First-principles data

[r2SCAN+rVV10] Ca₆HfO₈ (Fm3̄m): density = 4.24 g/cm³, energy above the lowest-energy combination of other phases = 21 meV per atom, cohesive energy E_c = 6.25 eV atom⁻¹
[r²SCAN] CoBe (Pm3̄m): density = 6.62 g/cm³, energy above the lowest-energy combination of other phases = 4 meV per atom, cohesive energy E_c = 4.44 eV atom⁻¹, density of states at the Fermi level = 0.85 per eV per atom; vs observed: density 6.307 g/cm³ (X-ray density)
[r²SCAN] HfTi2C3 (Immm): density = 7.83 g/cm³, energy above the lowest-energy combination of other phases = 49 meV per atom, cohesive energy E_c = 7.40 eV atom⁻¹, density of states at the Fermi level = 0.13 per eV per atom
[r²SCAN] Ti₈CN₇ (Fm3̄m): density = 5.36 g/cm³, energy above the lowest-energy combination of other phases = 1 meV per atom, cohesive energy E_c = 6.75 eV atom⁻¹, density of states at the Fermi level = 0.38 per eV per atom
[r²SCAN] BaSiO₃ (P2₁2₁2₁): density = 4.41 g/cm³, energy above the lowest-energy combination of other phases = 15 meV per atom, cohesive energy E_c = 6.27 eV atom⁻¹; vs observed: density 4.4 g/cm³ (given as specific gravity)
[r²SCAN] Li₂Cd₂O₃ (C2/m): density = 5.77 g/cm³, energy above the lowest-energy combination of other phases = 55 meV per atom, cohesive energy E_c = 3.49 eV atom⁻¹
[r²SCAN] Cs₂Pd₃ (C2/m): density = 4.73 g/cm³, energy above the lowest-energy combination of other phases = -55 meV per atom, cohesive energy E_c = 2.79 eV atom⁻¹, density of states at the Fermi level = 0.50 per eV per atom
[r²SCAN] Al₂CS (P4̄m2): density = 2.68 g/cm³, cohesive energy E_c = 5.11 eV atom⁻¹
[r²SCAN] La₂Cu₆P₅ (I4/mmm): density = 6.40 g/cm³, energy above the lowest-energy combination of other phases = 8 meV per atom, cohesive energy E_c = 4.38 eV atom⁻¹, density of states at the Fermi level = 0.36 per eV per atom
[r2SCAN+rVV10] cubic perovskite CsCaBr₃: density = 3.79 g/cm³, energy above the lowest-energy combination of other phases = -14 meV per atom, cohesive energy E_c = 3.74 eV atom⁻¹; vs observed: CsCaBr3 (Pm-3m): density 3.72 g/cm³ (Eu2+-doped)
[r2SCAN+rVV10] SrBi₂Mo₄O₁₆ (C2/c): density = 6.09 g/cm³, energy above the lowest-energy combination of other phases = 2 meV per atom, cohesive energy E_c = 5.50 eV atom⁻¹
[r²SCAN] LaBi₂O₄Br (P2₁/c): density = 7.58 g/cm³, energy above the lowest-energy combination of other phases = 6 meV per atom, cohesive energy E_c = 4.77 eV atom⁻¹
[r²SCAN] LiNi₂Ir (Cmmm): density = 11.23 g/cm³, energy above the lowest-energy combination of other phases = 32 meV per atom, cohesive energy E_c = 4.61 eV atom⁻¹, density of states at the Fermi level = 0.68 per eV per atom
[r²SCAN] Mg2Nb2O7 (P21/c): density = 4.62 g/cm³, energy above the lowest-energy combination of other phases = 44 meV per atom, cohesive energy E_c = 6.24 eV atom⁻¹
[r2SCAN+rVV10] Ba₂NiZn (P6₃/mmc): density = 4.75 g/cm³, energy above the lowest-energy combination of other phases = 45 meV per atom, cohesive energy E_c = 2.85 eV atom⁻¹, density of states at the Fermi level = 0.62 per eV per atom
[r²SCAN] galena (PbS) (Fm-3m): density = 7.45 g/cm³, energy above the lowest-energy combination of other phases = -367 meV per atom, cohesive energy E_c = 3.55 eV atom⁻¹; vs observed: density 7.58 g/cm³ (galena, specific gravity), cohesive energy 574.2 kJ/mol, or 2.976 eV per atom (298.15 K, atomisation enthalpy at 298 K)
[r2SCAN+rVV10] CsLaTe₂ (R3̄m): density = 5.10 g/cm³, energy above the lowest-energy combination of other phases = -110 meV per atom, cohesive energy E_c = 4.26 eV atom⁻¹
[r2SCAN+U] ZnMn11O16 (C222): density = 4.90 g/cm³, energy above the lowest-energy combination of other phases = 0 meV per atom
[vdW-DF-cx] NdOsCl (P3̄m1): density = 7.84 g/cm³, energy above the lowest-energy combination of other phases = 41 meV per atom, density of states at the Fermi level = 0.45 per eV per atom
[r²SCAN] Sc₂TiO₅ (Cmc2₁): density = 3.63 g/cm³, energy above the lowest-energy combination of other phases = -6 meV per atom, cohesive energy E_c = 7.02 eV atom⁻¹
[r2SCAN+U] InV₃O₉ (C2/c): density = 3.14 g/cm³, energy above the lowest-energy combination of other phases = 3 meV per atom
[r²SCAN] Ca₃VO₆ (R3̄): density = 3.31 g/cm³, energy above the lowest-energy combination of other phases = 196 meV per atom, cohesive energy E_c = 5.59 eV atom⁻¹, density of states at the Fermi level = 0.70 per eV per atom
[r²SCAN] Ag₄TeSe₂ (C2/m): density = 6.89 g/cm³, energy above the lowest-energy combination of other phases = 62 meV per atom, cohesive energy E_c = 2.74 eV atom⁻¹
[r²SCAN] LaMg₃Ni (P2₁/m): density = 3.96 g/cm³, energy above the lowest-energy combination of other phases = 34 meV per atom, cohesive energy E_c = 2.89 eV atom⁻¹, density of states at the Fermi level = 0.49 per eV per atom